{"formula": "InGa3N2As2", "sg": "Cm", "case": "at 3 GPa", "xc": "r²SCAN", "D(E) averaged from about 0.2 eV below to about 0.2 eV above EF [states/eV per atom]": 0.062}
{"formula": "Sr2In2S5", "sg": "Ima2", "xc": "GW (G0W0@r2SCAN)", "calculated band gap Eg [eV]": 1.61}
{"formula": "intermetallic Ti6CoPd", "sg": "Pm-3", "xc": "MACE-MPA-0 (machine-learned potential)", "lowest q = 0 optical phonon frequency ν_opt (minus sign if imaginary) [cm^-1]": 121.4}
{"formula": "lanthanum nickel arsenide (La2NiAs)", "sg": "Pnma", "xc": "r²SCAN", "atomic volume [Å³ per atom]": 24.8}
{"formula": "hafnium zirconium nickel antimonide (Hf2ZrNi4Sb4)", "sg": "I-42m", "xc": "PBEsol", "lowest q = 0 optical phonon frequency ν_opt (minus sign if imaginary) [cm^-1]": 95.24}
{"formula": "molybdenum diphosphide (MoP2)", "sg": "Cmc2_1", "case": "at 3 GPa", "xc": "BEEF-vdW", "atomic volume [Å³ per atom]": 14.6}
{"formula": "Pb5GeSe3S3", "sg": "P4/mmm", "case": "on the lattice of Pb5SnSe3S3", "xc": "PET-MAD-S 1.6 (machine-learned potential)", "bulk modulus K [GPa]": 47}
{"formula": "intermetallic ZrRhPdCu", "sg": "Pmmm", "xc": "sX-LDA", "calculated band gap Eg [eV]": 0.00}